Simulation summary

With GGA-PBEsol, we obtain for the Sr-Au-Hg compound Sr4AuHg3 in Pmm2 (remark: doubtful: it relaxed to a cell whose proportions differ from the given one's by over 8%) a bulk modulus K of 32 GPa.